DFT results

compound  space group  system  method  remark  result  expt.
SnTiMoS$_6$  P3m1, #156  on the lattice of SnZrMoS6  HSEsol+SOC  -  near-Fermi-level density of states (DOS, window half-width ≈ 0.2 eV) 0.169 states/eV per atom  -
YScAu2Si2  P3m1  on the lattice of YScAu2Ge2  r2SCAN+rVV10  doubtful: the average over energy may be far from the value at the Fermi level itself, and can even change the other way  near-Fermi-level density of states (DOS, window half-width ≈ 0.2 eV) 0.356 states/eV per atom  -
cobalt disilicide  Pnnm, #58  -  revTPSS  -  near-Fermi-level density of states (DOS, window half-width ≈ 0.2 eV) 0.378 states/eV per atom  -
TiMo  Pmmn, #59  -  HSE06 hybrid DFT  -  near-Fermi-level density of states (DOS, window half-width ≈ 0.2 eV) 0.664 states/eV per atom; Voigt–Reuss–Hill shear modulus 80.47 GPa; E$_{VRH}$ 211.1 GPa; polycrystalline Poisson's ratio ν (Hill average) 0.312; polycrystalline longitudinal elastic wave velocity v$_l$ 6.267 km s⁻¹; isotropic aggregate V$_S$ 3.278 km s⁻¹  -
Co$_3$Ni$_2$  P4/mmm, #123  +1.5% biaxial strain in the (110) plane  DFT (PBEsol)  -  near-Fermi-level density of states (DOS, window half-width ≈ 0.2 eV) 1.110 states/eV per atom; spin polarisation in the vicinity of the Fermi level -72.36 %; max. atomic spin moment m$_s$ 1.732 Bohr magnetons; strain-induced change in total energy 3.891 meV/atom; direction-averaged in-plane stress σ$_{ip}$ (positive for tension) 3.917 GPa  -
HfTiZr$_4$Si$_4$  P4/m, #83  -  DFT (PBEsol)  -  near-Fermi-level density of states (DOS, window half-width ≈ 0.2 eV) 0.883 states/eV per atom  -
ReFe2Al  F-43m  -  r2SCAN+SOC  -  near-Fermi-level density of states (DOS, window half-width ≈ 0.2 eV) 0.919 states/eV per atom; max. atomic spin moment m$_s$ 2.571 Bohr magnetons; max. abs. orbital moment on a single atom 0.112 Bohr magnetons  -
Zr$_2$Cu$_2$GeSiSb$_2$  P$\bar{4}$m2, #115  -  r2SCAN meta-GGA  -  near-Fermi-level density of states (DOS, window half-width ≈ 0.2 eV) 0.191 states/eV per atom; Voigt–Reuss–Hill shear modulus 55.38 GPa; E$_{VRH}$ 141.9 GPa; C$_{11}$ 195.7 GPa; C$_{12}$ 75.84 GPa; C$_{13}$ 79.28 GPa  -
Ti$_3$Pd$_5$  P4/mmm, #123  -1.2% uniaxial strain along [100]  WC  -  near-Fermi-level density of states (DOS, window half-width ≈ 0.2 eV) 0.705 states/eV per atom  -
TaV5C4  P4/m  -  AM05  -  near-Fermi-level density of states (DOS, window half-width ≈ 0.2 eV) 0.539 states/eV per atom  -
LaYMgAl  P4mm, #99  on the lattice of LaYAgAl  HSE06 hybrid DFT  -  near-Fermi-level density of states (DOS, window half-width ≈ 0.2 eV) 0.520 states/eV per atom  -
Mo$_2$Cr$_2$C$_3$  C2/m, #12  +1.5% uniaxial strain along [010], other dimensions held  OFR2  -  near-Fermi-level density of states (DOS, window half-width ≈ 0.2 eV) 0.716 states/eV per atom  -
Ru$_2$CuAl$_6$  C2/m, #12  at 2.5 GPa  DFT (PBEsol)  -  near-Fermi-level density of states (DOS, window half-width ≈ 0.2 eV) 0.207 states/eV per atom  -
B2 VRu  Pm$\bar{3}$m, #221  +2.4% uniaxial strain along [111], other dimensions held  AM05  -  near-Fermi-level density of states (DOS, window half-width ≈ 0.2 eV) 1.683 states/eV per atom; average v$_F$ 2.955 10⁵ m/s; strain-induced change in total energy 9.332 meV/atom; σ$_{uniaxial}$ (tensile > 0) 9.392 GPa  -
MnPd  P4/mmm, #123  +3% biaxial strain in the (001) plane, other dimensions held  HSE06 hybrid DFT  not the ground state  near-Fermi-level density of states (DOS, window half-width ≈ 0.2 eV) 0.306 states/eV per atom; spin polarisation in the vicinity of the Fermi level -14.76 %; max. atomic spin moment m$_s$ 4.449 Bohr magnetons  unstrained MnPd (CuAuI type, P4/mmm): ordered moment = 4.4 μB (for Mn, 298 K, neutron diffraction)
AuCuPdSn  Ama2, #40  -  DFT (PBEsol)  -  near-Fermi-level density of states (DOS, window half-width ≈ 0.2 eV) 0.374 states/eV per atom  -
MnAu$_2$Ag$_6$  P$\bar{1}$, #2  -  vdW-DF-cx  -  near-Fermi-level density of states (DOS, window half-width ≈ 0.2 eV) 0.354 states/eV per atom; spin polarisation in the vicinity of the Fermi level -20.82 %; max. atomic spin moment m$_s$ 3.941 Bohr magnetons  -
Mg$_2$PtPd$_3$  Cmmm, #65  -  HSE06 hybrid DFT  -  near-Fermi-level density of states (DOS, window half-width ≈ 0.2 eV) 0.291 states/eV per atom  -
Ag$_2$AuSn  P3m1, #156  -  LDA+SOC  -  near-Fermi-level density of states (DOS, window half-width ≈ 0.2 eV) 0.319 states/eV per atom  -
W$_3$Nb$_3$Pt$_2$  Pmm2, #25  -  DFT (PBEsol)  -  near-Fermi-level density of states (DOS, window half-width ≈ 0.2 eV) 1.194 states/eV per atom; Voigt–Reuss–Hill shear modulus 105.1 GPa; E$_{VRH}$ 278.9 GPa; polycrystalline Poisson's ratio ν (Hill average) 0.327; polycrystalline longitudinal elastic wave velocity v$_l$ 5.100 km s⁻¹; isotropic aggregate V$_S$ 2.588 km s⁻¹  -
VCr$_2$B$_4$  Immm, #71  -  MN12-L  -  near-Fermi-level density of states (DOS, window half-width ≈ 0.2 eV) 0.515 states/eV per atom  -
VAu5Ag2  I4/mmm  -  GAM  -  near-Fermi-level density of states (DOS, window half-width ≈ 0.2 eV) 0.696 states/eV per atom; spin polarisation in the vicinity of the Fermi level 53.60 %; max. atomic spin moment m$_s$ 2.467 Bohr magnetons  -
Ag2CdSiSe2Te2  Fmm2  -1% biaxial strain in the (001) plane  DFT (PBEsol)  -  near-Fermi-level density of states (DOS, window half-width ≈ 0.2 eV) 0.033 states/eV per atom; strain-induced change in total energy 0.846 meV/atom; direction-averaged in-plane stress σ$_{ip}$ (positive for tension) -0.468 GPa  -
VZrPtS$_6$  P3m1, #156  -  r2SCAN+D3(BJ)  -  near-Fermi-level density of states (DOS, window half-width ≈ 0.2 eV) 0.274 states/eV per atom; spin polarisation in the vicinity of the Fermi level 74.72 %; max. atomic spin moment m$_s$ 1.329 Bohr magnetons  -